{"compound": "NiAl", "space_group": "Pm-3m, No. 221", "system": "isolated [111] nanowire with a diameter of 0.85 nm, made, 24 atoms per unit cell, composition Al12Ni12, T = 300 K, transport along the wire axis", "method": "RPBE on rescaled r2SCAN geometries", "remark": "not checked against measurements", "ballistic conductance (Fermi level shifted by -0.2 eV) [G₀]": 6.35, "ballistic conductance (Fermi level shifted by -0.1 eV) [G₀]": 7.12, "ballistic conductance (Fermi level shifted by +0.1 eV) [G₀]": 7.82, "ballistic conductance (Fermi level shifted by +0.2 eV) [G₀]": 9.63}
{"compound": "ZrN", "space_group": "Fm-3m", "system": "free-standing 0.43 nm diameter [110] nanowire, 4 atoms per repeat, as Zr2N2, 300 K, current along the wire", "method": "PBEsol on rescaled r2SCAN geometries", "remark": "not checked against measurements", "ballistic conductance (Fermi level shifted by -0.2 eV) [G₀]": 1.01, "ballistic conductance (Fermi level shifted by -0.1 eV) [G₀]": 0.619, "ballistic conductance (Fermi level shifted by +0.1 eV) [G₀]": 0.449, "ballistic conductance (Fermi level shifted by +0.2 eV) [G₀]": 0.987}
{"compound": "Os", "space_group": "P63/mmc, No. 194", "system": "isolated [0001] nanowire with a diameter of 0.73 nm, made, periodic cell of 13 atoms, current parallel to the wire, at 300 K", "method": "r²SCAN", "remark": "not checked against measurements; magnetic here, unlike the bulk, perhaps spuriously; functionals differ widely on its moments; a lower magnetic state may have been missed", "ballistic conductance (Fermi level shifted by -0.2 eV) [G₀]": 4.70, "ballistic conductance (Fermi level shifted by -0.1 eV) [G₀]": 5.28, "ballistic conductance (Fermi level shifted by +0.1 eV) [G₀]": 6.33, "ballistic conductance (Fermi level shifted by +0.2 eV) [G₀]": 7.25}
{"compound": "TaAs", "space_group": "I41md, No. 109", "system": "isolated [110] nanowire with a diameter of 0.95 nm, made, 20 atoms per unit cell, composition Ta10As10, T = 300 K, transport along the wire axis", "method": "PBEsol on rescaled r2SCAN geometries", "remark": "not checked against measurements; partly reconstructed from the ideal cut; gapped, so only thermal carriers conduct and the value is very unsure", "ballistic conductance [G₀]": 1.12, "ballistic conductance per cross-sectional area [×10¹⁵ S/m²]": 0.123, "ratio to the bulk's ballistic conductance per area": 2.81, "ratio to the bulk's conductivity (at the same constant relaxation time)": 0.912}